Simulation summary

ordered Cd₀.₅Zn₀.₅Te (space group P3m1, #156), +1% biaxial strain in the (0001) plane by BLYP (remark: without LO-TO splitting) => highest phonon wavenumber at q = 0 (without LO–TO splitting) 149 cm^-1
ordered Ta₀.₈Nb₀.₂C (space group R3̄m, #166), -1% biaxial strain in the (0001) plane by PET-MAD-S 1.6 (machine-learned potential) => energy difference ΔE with respect to the unstrained lattice 2.445 meV per atom, ⟨σ∥⟩ (tension positive) -3.559 GPa
Zn2PBr (space group P-6m2) by HSE03 => computed Eg 0.00 eV
TiSi₂O₆ (space group C222, #21), at 3 GPa by PBE => atomic volume 15.5 Å^3/atom
gallium antimonide (GaSb), -1.6% uniaxial strain along [001] by r2SCAN => energy difference ΔE with respect to the unstrained lattice 1.360 meV per atom, uniaxial stress (tension positive) -0.953 GPa
InAlNSb (space group P3m1), -2% uniaxial strain along [0001] by PET-OMat-S (machine-learned potential) (remark: without LO-TO splitting) => highest phonon wavenumber at q = 0 (without LO–TO splitting) 655 cm^-1
K2TaNbO6 (space group Pmm2) by PBEsol (remark: without LO-TO splitting) => highest phonon wavenumber at q = 0 (without LO–TO splitting) 821 cm^-1
CaMgO₂ (space group R3̄m, #166), -2% biaxial strain in the (11-20) plane by PBEsol => unit-cell parameter c 15.31 Å, mass per unit volume 3.597 g/cc, ⟨dNN⟩ 2.167 Å, shortest center-to-vertex distance in the O coordination polyhedron 2.124 Å, maximum first-shell O–neighbour separation r_max 2.312 Å, relative change in the (112̄0) interplanar spacing 1.323 %